DFT results

r2SCAN+rVV10 run on tetragonal (P42/nmc) Hf0.5Zr0.5O2 with Sr on 3.12% of the cation sites and Ta on 6.25% of the cation sites, stress-free, one quasi-random Zr15Hf14Ta2SrO64 cell (remark: the tetragonal cell is distorted, and is tetragonal only on average) finished: mean net Bader charge of Ta = 3.02 e, mean net Bader charge of Hf = 2.74 e, mean net Bader charge of Zr = 2.70 e, mean net Bader charge of Sr = 1.59 e, mean net Bader charge of O = -1.35 e
r2SCAN+rVV10 run on polar orthorhombic Hf0.5Zr0.5O2 (space group Pca2_1) with 3.12% of the cations replaced by Ca and 6.25% by Ta, no applied stress, one SQS realization with cell contents Zr15Hf14Ta2CaO64 finished: mean net Bader charge of Ta = 3.04 e, mean net Bader charge of Hf = 2.73 e, mean net Bader charge of Zr = 2.69 e, mean net Bader charge of Ca = 1.58 e, mean net Bader charge of O = -1.35 e